First-principles data

With r2SCAN, we obtain for an O atom (bonded to 1 In, 1 Ga and 1 Zn; to 2 In and 1 Ga without the defect; 3.34 Å from the defect) at an O vacancy (charge 0; the missing O was bonded to 3 In and 1 Ga; nearest metals In at 1.6 Å, In at 2.2 Å, In at 2.5 Å, Ga at 2.6 Å and Zn at 3.4 Å) in low-density a-InGaZnO4 model with ρ = 4.75 g·cm⁻³ (remark: such values missed their lab check; a learned potential made the glass) a quadrupole coupling C_Q of ¹⁷O of 4.42 MHz and a field-gradient asymmetry η of 0.85.